DFT results

With r2SCAN meta-GGA, we obtain for the (1 0 0) HfFeP surface (Pnma) (9.3 Å slab) an average DOS within approximately ±0.2 eV of the Fermi level of 0.551 states/eV per atom.
Calculations on the (0 1 0) Hf3Pt2PdZnIn2 surface (Amm2) (12.9 Å slab) with r2SCAN+SOC yield an average DOS within approximately ±0.2 eV of the Fermi level of 0.582 states/eV per atom.
Calculations on the (0 1 0) ordered Sb2Se1.5Te1.5 surface (Immm) (6.0 Å slab) with r2SCAN meta-GGA (remark: doubtful) yield an average DOS within approximately ±0.2 eV of the Fermi level of 0.413 states/eV per atom.
Calculations on the (1 1 1) K2VBr6 surface (Fm-3m) (11.7 Å slab) with r2SCAN meta-GGA (remark: doubtful: the run may have ended in a false, metastable or unconverged electronic or spin state) yield an average DOS within approximately ±0.2 eV of the Fermi level of 0.538 states/eV per atom and a spin polarization near the Fermi level of 99.82 %.
With HSEsol, we obtain for the (11-20) Fe2CoNi3 surface (P-3m1) (6.2 Å slab) (remark: doubtful: the cells may be in different spin or electronic states, so their differences needn't come from the stated change) an average DOS within approximately ±0.2 eV of the Fermi level of 0.245 states/eV per atom, a spin polarization near the Fermi level of 4.93 % and a maximum atom-resolved spin moment of 3.414 μB.
With DFT (PBEsol), we obtain for a (100) film of CrB (ca. 9 Å thick, outermost chromium exchanged for molybdenum) an average DOS within approximately ±0.2 eV of the Fermi level of 0.702 states/eV per atom.
Calculations on the (1 1 0) V5Mo4 surface (I4/mmm) (6.4 Å slab) with r2SCAN+D3(BJ)-ATM yield an average DOS within approximately ±0.2 eV of the Fermi level of 1.119 states/eV per atom.
Calculations on BaAg2InSn (Imm2) with DFT (PBEsol) yield an average DOS within approximately ±0.2 eV of the Fermi level of 0.437 states/eV per atom, a G_H of 18.50 GPa, a modulus of elasticity (Hill average) of 49.87 GPa, an isotropic Poisson ratio (VRH) of 0.347, an aggregate compressional wave velocity V_P of 3.251 km/s and a v_t (polycrystal) of 1.572 km/s.
With r2SCAN meta-GGA, we obtain for the (0 0 1) Nb8Pd surface (Fmmm) (13.7 Å slab) an average DOS within approximately ±0.2 eV of the Fermi level of 1.096 states/eV per atom.
With r2SCAN meta-GGA, we obtain for a sheet of ordered Zr0.5Ti0.5SeTe (Pm) (1 monolayer) (remark: doubtful) an average DOS within approximately ±0.2 eV of the Fermi level of 0.203 states/eV per atom.
With DFT (PBEsol), we obtain for the (11-20) surface of Y4RuCu2Zn (R-3m) (7.3 Å film) an average DOS within approximately ±0.2 eV of the Fermi level of 0.790 states/eV per atom.
With DFT-LDA, we obtain for the (10-10) Zr2Sn surface (P6_3/mmc) (8.7 Å slab) an average DOS within approximately ±0.2 eV of the Fermi level of 1.027 states/eV per atom.
Calculations on Sc4IrCu2Zn (R-3m) with N12 yield an average DOS within approximately ±0.2 eV of the Fermi level of 0.715 states/eV per atom.
Calculations on the (10-10) surface of Ag5Cu4 (P31m) (8.3 Å film) with r2SCAN+D3(BJ) (remark: doubtful) yield an average DOS within approximately ±0.2 eV of the Fermi level of 0.259 states/eV per atom.
Calculations on a (101) film of LaPdBi2 (about 8 Å thick (on the ordered crystal's own axes), with Sb for the outermost Bi) with r2SCAN meta-GGA yield an average DOS within approximately ±0.2 eV of the Fermi level of 0.616 states/eV per atom.
With MGGAC, we obtain for the (110) surface of AgZn4 (Immm) (9.2 Å film) an average DOS within approximately ±0.2 eV of the Fermi level of 0.296 states/eV per atom.
With DFT (PBEsol), we obtain for the (110) surface of Ba5Ga (P4/mmm) (8.8 Å film) an average DOS within approximately ±0.2 eV of the Fermi level of 1.592 states/eV per atom.
With WC, we obtain for the (100) surface of MgLaPd2Al (P4/nmm) (10.7 Å film) an average DOS within approximately ±0.2 eV of the Fermi level of 0.617 states/eV per atom.
With HSE06 hybrid DFT, we obtain for a (110) film of CeC2 (about 10 Å thick) an average DOS within approximately ±0.2 eV of the Fermi level of 0.582 states/eV per atom.
Calculations on GdSn2 (Cmcm) with WC yield an average DOS within approximately ±0.2 eV of the Fermi level of 0.536 states/eV per atom, a spin polarization near the Fermi level of -17.46 % and a maximum atom-resolved spin moment of 6.996 μB.
Calculations on the (1 0 0) SrIr2Si2 surface (I4/mmm) (4.1 Å slab) with TASK yield an average DOS within approximately ±0.2 eV of the Fermi level of 0.500 states/eV per atom.
Calculations on the (110) surface of MoPd2Ge3 (Pmc21) (10.0 Å film) with HSE06 hybrid DFT yield an average DOS within approximately ±0.2 eV of the Fermi level of 0.328 states/eV per atom.
With DFT (PBEsol), we obtain for the (1 1 0) ordered Ag2Te0.5Se2.5 surface (I4/m) (18.5 Å slab) an average DOS within approximately ±0.2 eV of the Fermi level of 0.461 states/eV per atom.
Calculations on the (1 0 0) Pd7In surface (I4/mmm) (9.8 Å slab) with vdW-DF-cx yield an average DOS within approximately ±0.2 eV of the Fermi level of 1.306 states/eV per atom.